Computed values

At the r2SCAN + SOC level, conduction electrons in InLiSi₂O₆ clinopyroxene shows a S (300 K, doping 1e+18 cm⁻³) of -397 μV K⁻¹, a S (300 K, doping 1e+19 cm⁻³) of -207 μV K⁻¹ and a S (300 K, doping 1e+20 cm⁻³) of -65 μV K⁻¹.

According to HSE06 + SOC, electrons in ZnAl2GeN4 (I-42m) has a S (300 K, doping 1e+18 cm⁻³) of -335 μV K⁻¹, a S (300 K, doping 1e+19 cm⁻³) of -153 μV K⁻¹ and a S (300 K, doping 1e+20 cm⁻³) of -42 μV K⁻¹.